Calculated properties

diffusion of the pair of substitutional Mo and a vacancy on Al sites along the Σ3 (112)[1-10] symmetric tilt grain boundary in L12 Al3Sc; DFT-r2SCAN (remark: not checked against measurements); ΔEm ([1-10]) 2.77 eV; ΔEm ([11-1]) 2.65 eV; minimum migration barrier over directions, relative to the bulk value 0.61 eV; migration barrier in the easiest direction minus the bulk's, plus the segregation energy -0.82 eV
the reaction Ir(acac)3* → Ir(CH3C(O)CHC(CH2)O)(acac)2* + H* on Ir(100), acac: acetylacetonate; harmonic transition-state theory on r2SCAN+rVV10//rev-vdW-DF2 (remark: the same calculation in rev-vdW-DF2 missed its lab check on barriers); log10 k_fwd (s⁻¹) at 200 °C 7.6; log10 k_fwd (s⁻¹) at 300 °C 8.5; log10 k_fwd (s⁻¹) at 400 °C 9.2; base-10 logarithm of the per-site reverse rate constant in s⁻¹ at 300 °C and unit coverages -9.4; log₁₀ of the surface reaction probability per collision from the gas phase at 300 °C 0.0
second intermediate in the aqueous cleavage of the B-O bond of B(OH)2-OSi(OH)3 (a cluster model of borosilicate glass) by water, 6 further explicit waters, in pure water, associative path; at this point: adduct; ωB97M-V/SMD//B3LYP-D4; B(central)–O(leaving) Wiberg index 0.76; IAO atomic charge at the B centre 0.88 e; IAO partial charge of the leaving oxygen atom -0.89 e
diamond (Fd-3m) with Ga on 3.12% of the C sites (5.5×10²¹ cm⁻³), periodic array of neutral dopants, at the undoped r2SCAN lattice, no spin-orbit coupling; LAK on r2SCAN geometries (remark: not checked against measurements; its carriers are neither clearly free nor bound); doping-induced conduction band edge shift (aligned at the host cores) 0.228 eV; retained spectral weight at the conduction band minimum (CBM) 86 %; fraction of the conduction band edge state on gallium 5.5 %
a single N adatom on bare RuO2(110); transition-state theory on r2SCAN+rVV10 with rev-vdW-DF2's prefactor (remark: this method missed its lab check on barriers; the adatom is metastable, as it's lower once it enters or rearranges the surface; the slab's magnetism may be an artefact; the prefactor is assumed, and may be tenfold off); adatom hop rate per path along the easy diffusion direction at 25 °C 8.3e-15 s⁻¹; adatom hop rate per path along the easy diffusion direction at 100 °C 1.9e-09 s⁻¹; adatom hop rate per path along the easy diffusion direction at 250 °C 0.0026 s⁻¹; adatom hop rate per path along the easy diffusion direction at 400 °C 6.5 s⁻¹
amorphous Ga-Zn oxide (Ga:Zn = 2:1), Ga atom (bonded to 4 O; 3.70 Å from the defect) at an O vacancy holding one H (charge +1; as H on metal; the missing O was bonded to 2 Ga and 1 Zn; nearest metals Ga at 2.1 Å, Zn at 2.4 Å, Ga at 2.5 Å, Ga at 2.6 Å and Zn at 3.2 Å); DFT-r2SCAN (remark: not checked against measurements; a learned potential made the glass; without the cell's charged background, about 0.2 eV higher per unit of positive charge; with the core hole its sign may differ); initial-state Ga 1s core-level binding energy shift relative to the Ga average in the defect-free film -0.08 eV; initial-state Ga 1s core-level shift (CLS) from the same atom's binding energy in the pristine structure 0.10 eV
amorphous In-Ga-Zn oxide (In:Ga:Zn = 1:3:6), O atom (bonded to 1 In, 1 Ga and 1 Zn; 2.91 Å from the defect) at an O vacancy with one H 2.9 Å away (charge -1; as H on metal; the missing O was bonded to 1 Ga and 3 Zn; the metals nearest to the vacant site are Zn at 1.7 Å, Ga at 1.7 Å, Zn at 1.7 Å, Zn at 2.6 Å and Zn at 2.9 Å); HSE06 on r2SCAN geometries (remark: such values missed their lab check; a learned potential made the glass; metals trap two of the electrons, and in HSE06 such forms are almost never as stable as charge +1); oxygen-17 quadrupolar coupling C_Q 5.01 MHz
a-InGaZnO (In:Ga:Zn = 1:1:2), O atom (bonded to 2 Ga and 1 Zn; 3.49 Å from the defect) at interstitial H (charge +1; as a hydroxyl; nearest metals Ga at 2.5 Å, Zn at 2.6 Å, Ga at 2.7 Å, In at 2.7 Å and In at 2.8 Å); HSE06 on r2SCAN geometries (remark: such values missed their lab check; a learned potential made the glass; includes a lasting rearrangement of the glass); oxygen-17 quadrupolar coupling C_Q 5.66 MHz